Calculated properties

| Crystal | Space group | Theory | Result |
|---|---|---|---|
| Li2PuF6 | P-31m | HSE06 | calculated bandgap 3.8 eV |
| Hf8RuTe6 | Pmmn | r²SCAN | mean atomic volume 25 Å^3/atom |